crystal, space group, method, result
In2Mg5Sc, #38, r2SCAN meta-GGA, number of electrons in occupied 3d states per Sc atom 2.1; EF-referenced center of mass of the occupied Sc 3d partial DOS -1.31 eV; number of electrons in occupied 5s states per In atom 1.6; EF-referenced center of mass of the occupied In 5s partial DOS -5.82 eV; number of electrons in occupied 5p states per In atom 3.5; EF-referenced center of mass of the occupied In 5p partial DOS -2.44 eV
Ba2Rh5As4, Fmmm, r2SCAN meta-GGA, number of electrons in occupied 5p states per Ba atom 6.0; EF-referenced center of mass of the occupied Ba 5p partial DOS -13.65 eV; number of electrons in occupied 4d states per Rh atom 8.4; EF-referenced center of mass of the occupied Rh 4d partial DOS -2.77 eV; number of electrons in occupied 4s states per As atom 1.6; EF-referenced center of mass of the occupied As 4s partial DOS -11.98 eV
CeNa2RbCl6, #146, r2SCAN+U, number of electrons in occupied 4p states per Rb atom 6.0; Rb 4p-band center vs. VBM (occupied states) -10.18 eV; number of electrons in occupied 5d states per Ce atom 1.5; number of electrons in occupied 4f states per Ce atom 1.2; Ce 4f-band center vs. VBM (occupied states) -0.22 eV; number of electrons in occupied 3p states per Cl atom 5.6
Cs2MgSe2O6, #166, r2SCAN meta-GGA, number of electrons in occupied 5p states per Cs atom 5.9; Cs 5p-band center vs. VBM (occupied states) -6.68 eV; number of electrons in occupied 4p states per Se atom 2.2; Se 4p-band center vs. VBM (occupied states) -4.42 eV; number of electrons in occupied 2p states per O atom 5.0; O 2p-band center vs. VBM (occupied states) -2.16 eV
Ga4Pt2Ca3, #12, r2SCAN meta-GGA, number of electrons in occupied 5d states per Pt atom 9.1; EF-referenced center of mass of the occupied Pt 5d partial DOS -3.39 eV; number of electrons in occupied 4s states per Ga atom 1.4; EF-referenced center of mass of the occupied Ga 4s partial DOS -6.37 eV; number of electrons in occupied 4p states per Ga atom 2.5; EF-referenced center of mass of the occupied Ga 4p partial DOS -2.50 eV
half-Heusler magnesium silver antimonide, -, r2SCAN meta-GGA, number of electrons in occupied 4d states per Ag atom 9.9; Ag 4d-band center vs. VBM (occupied states) -5.00 eV; number of electrons in occupied 5s states per Sb atom 1.8; Sb 5s-band center vs. VBM (occupied states) -9.99 eV; number of electrons in occupied 5p states per Sb atom 4.7; Sb 5p-band center vs. VBM (occupied states) -3.07 eV
CaLaNi2Pt6B2, Cmmm, r2SCAN meta-GGA, number of electrons in occupied 5d states per La atom 2.1; EF-referenced center of mass of the occupied La 5d partial DOS -2.99 eV; number of electrons in occupied 4f states per La atom 0.2; EF-referenced center of mass of the occupied La 4f partial DOS -1.94 eV; number of electrons in occupied 3d states per Ni atom 8.8; EF-referenced center of mass of the occupied Ni 3d partial DOS -1.33 eV
Pu2CaTl3Te6, #12, r2SCAN+rVV10, number of electrons in occupied 5s states per Te atom 1.7; EF-referenced center of mass of the occupied Te 5s partial DOS -10.46 eV; number of electrons in occupied 5p states per Te atom 4.5; EF-referenced center of mass of the occupied Te 5p partial DOS -1.93 eV
Al2MnGe, #63, r2SCAN meta-GGA, number of electrons in occupied 3d states per Mn atom 6.1; EF-referenced center of mass of the occupied Mn 3d partial DOS -2.12 eV; number of electrons in occupied 3p states per Al atom 2.1; EF-referenced center of mass of the occupied Al 3p partial DOS -4.49 eV; number of electrons in occupied 4s states per Ge atom 1.3; EF-referenced center of mass of the occupied Ge 4s partial DOS -9.21 eV
Al9YCa2, #166, r2SCAN meta-GGA, number of electrons in occupied 4d states per Y atom 2.2; EF-referenced center of mass of the occupied Y 4d partial DOS -2.06 eV; number of electrons in occupied 3p states per Al atom 2.3; EF-referenced center of mass of the occupied Al 3p partial DOS -3.53 eV
CuC10N2H8Cl4, P-1, r2SCAN+rVV10, number of electrons in occupied 2p states per N atom 3.6; N 2p-band center vs. VBM (occupied states) -5.42 eV; number of electrons in occupied 1s states per H atom 0.7; H 1s-band center vs. VBM (occupied states) -6.58 eV; number of electrons in occupied 3d states per Cu atom 9.3; Cu 3d-band center vs. VBM (occupied states) -2.09 eV
Cs2ThB2O6, #166, r2SCAN meta-GGA, number of electrons in occupied 2p states per B atom 1.0; B 2p-band center vs. VBM (occupied states) -4.01 eV; number of electrons in occupied 2p states per O atom 4.9; O 2p-band center vs. VBM (occupied states) -2.43 eV